Computed values

low-density non-crystalline InGaZnO4 (mass density 5.24 g/cm³), In atom (bonded to 5 O; to 6 O without the defect; 2.31 Å from the defect) at an O vacancy (charge +2; the missing O was bonded to 2 In, 1 Ga and 1 Zn; nearest metals Zn at 1.9 Å, Ga at 2.0 Å, In at 2.3 Å, In at 3.1 Å and In at 3.6 Å); LAK on r2SCAN geometries (remark: such values missed their lab check, which had only other elements; a learned potential made the glass; includes a lasting rearrangement of the glass); ¹¹⁵In quadrupole coupling C_Q (eQV_zz/h) 283 MHz